When the reaction O-H* + SiMe2(OMe)2 → O-SiMe2(OMe)* + MeOH (first ligand exchange) on α-cristobalite SiO₂(101) with a single-silanol surface concentration of 4.9 × 10¹⁴ cm⁻² (computational cell spanning 1.63 nm^2) is calculated with r2SCAN+rVV10 (remark: charges from the smooth valence density), the atoms-in-molecules (Bader) charge on the reacting silicon in the activated complex is 3.00 e.